First-principles data

Formula & Symmetry & Case & Method & Result \\
\hline
Ni3AlBi & P-6m2 & - & MACE-MPA-0 (machine-learned potential) & shear modulus (Hill average) 38.28 GPa; Young's modulus (Hill average) 103.7 GPa; elastic constant C11 177.2 GPa; elastic constant C12 115.3 GPa; elastic constant C13 61.05 GPa; elastic constant C33 241.1 GPa \\
Li₂MgPb & No. 225 & in the Li₂CdPb lattice & MACE-MPA-0 (machine-learned potential) & shear modulus (Hill average) 12.17 GPa; Young's modulus (Hill average) 30.95 GPa; elastic constant C11 25.36 GPa; elastic constant C12 21.17 GPa; elastic constant C44 31.26 GPa; Poisson's ratio (Hill average) 0.271 \\